DFT results

| Crystal | Space group | System | Theory | Remark | Result |
|---|---|---|---|---|---|
| Fe$_{3}$Ni$_{7}$ | C2/m | - | MEAM (force field) | without LO-TO splitting | highest Γ-point phonon frequency 297 1/cm |
| Ag$_{2}$CuSiO$_{4}$ | I$\bar{4}$ | - | r2SCAN | - | calculated density 5.985 g/cm³; mean nearest-neighbour (NN) spacing 1.856 Å; lattice parameter a 4.888 Å; unit-cell parameter c 8.623 Å; ⟨d$_{NN}$⟩ (Cu site, 4-fold coordination) 1.970 Å |
| Ni7CuN2 | P4/mmm | - | MVS | - | average DOS within approximately ±0.2 eV of the Fermi level 1.241 states/eV per atom; spin polarisation near the Fermi level -73.48 %; maximum local spin moment 0.769 μB |
| NpGa$_{6}$ | P4/mmm | - | PBEsol | - | formation enthalpy 0.74 eV atom⁻¹ |
| InGa$_{7}$Se$_{7}$S | P3m1 | biaxially strained by +3% in the (0001) plane | rev-vdW-DF2 | - | atomic volume 26.1 Å3/atom |
| CdHg4S2Se3 | Imm2 | - | HSE06 | - | calculated E$_{g}$^dir 0.318 eV |
| Pt4Cu5Al3 | P3m1 | - | HISS+SOC | - | calculated electronic band gap 0.00 eV |
| Ba$_{3}$TaTi$_{2}$O$_{9}$ | P$\bar{3}$m1 | - | MACE-MPA-0 (machine-learned potential) | - | formation enthalpy -3.20 eV atom⁻¹ |
| Ba$_{4}$Zn$_{6}$AlTlSn$_{8}$ | I$\bar{4}$2m | - | SOGGA | doubtful | average DOS within approximately ±0.4 eV of the Fermi level 0.275 states/eV per atom |
| VNi$_{4}$S$_{4}$ | I$\bar{4}$2m | - | PBEsol | - | bulk modulus 132 GPa |
| Nb$_{2}$Cu$_{3}$Ir | P6$_{3}$/mmc | - | OFR2 | - | average DOS within approximately ±0.4 eV of the Fermi level 0.905 states/eV per atom |
| Hf$_{4}$CrC$_{2}$Te | P$\bar{6}$m2 | - | r2SCAN | doubtful | formation enthalpy -0.63 eV atom⁻¹ |
| Ru$_{7}$Al | I4/mmm | - | LDA | - | average DOS within approximately ±0.2 eV of the Fermi level 1.117 states/eV per atom |
| HfSnPt2S8 | C2/m | - | r2SCAN | - | ⟨d$_{NN}$⟩ (Hf site, 6-fold coordination) 2.548 Å |
| CaIrRhO$_{6}$ | P$\bar{3}$1m | - | PBEsol | - | formation enthalpy -1.30 eV atom⁻¹ |
| VSn$_{2}$S$_{6}$ | R$\bar{3}$ | - | HSE06 | doubtful: it includes the strain energy of another functional's geometry | formation enthalpy -0.48 eV atom⁻¹ |